First-principles data

Calculations on a Ga atom (bonded to 4 O at 1.80 to 1.89 Å) in low-density amorphous structure of InGaZnO<sub>4</sub> at 5.24 grams per cubic centimetre (no defects, quench #7) with LAK on r2SCAN geometries (remark: such values missed their lab check; a learned potential made the glass) yield a ⁷¹Ga C_Q of 23.7 MHz.